LDA run on Cs2SnHgBr6 [R-3], (10-10) surface, 9.2 Å film (remark: doubtful: the cells may differ in a second way, such as a distortion that only some of them made, so their differences needn't come from the stated change) finished: ionization energy = 6.25 eV
HSE run on HgS3TeZn3 [P3m1], (11-20) face, 4.0 Å film finished: ionization energy = 6.54 eV
LDA run on GeSSe9Sn4 [Cm], sheet, 1 layer (remark: doubtful) finished: ionization energy = 6.10 eV
HISS run on ScSe2 [C2/m], (001) surface, 5.2 Å film finished: ionization energy = 6.24 eV
HISS+SOC run on Pb3Sn2S4Se [I4mm], (100) surface, 6.2 Å film (remark: doubtful: the cells may differ in a second way, such as a distortion that only some of them made, so their differences needn't come from the stated change) finished: ionization energy = 4.65 eV
LDA run on S7SeSn3Ti [Pm], sheet, 1 layer finished: ionization energy = 6.28 eV
BEEF-vdW run on SrZnO2 [Pnma], (100) surface, 8.7 Å film finished: ionization energy = 5.25 eV
HSE run on actinium thallium selenide (AcTlSe2) [R-3m], (10-10) face, 13.0 Å film finished: ionization energy = 4.88 eV
LDA run on monoclinic HfO2 [P21/c], (100) surface, 5.0 Å film finished: ionization energy = 7.66 eV
r2SCAN+rVV10 run on Be2P4SiSn [I-4], (100) face, 10.5 Å film finished: ionization energy = 5.13 eV
HISS run on Cd2S2Se3Zn3 [R3m], (11-20) face, 8.0 Å film finished: ionization energy = 6.74 eV
HSE run on RbTlI2 [R-3m], (10-10) surface, 4.3 Å film finished: ionization energy = 5.80 eV
LDA run on HOSY [P21/m], (010) face, 5.8 Å film finished: ionization energy = 4.98 eV
HSE run on lanthanum scandium oxide (LaScO3) [P-6m2], (11-20) face, 14.8 Å film finished: ionization energy = 5.71 eV
r2SCAN+D3(BJ) run on hafnium titanium selenide (HfTiSe4) [C2/m], sheet, 2 layers finished: ionization energy = 5.57 eV
GGA-PBEsol run on CsPO2H2 [Pnma], (100) surface, 12.7 Å film finished: ionization energy = 5.63 eV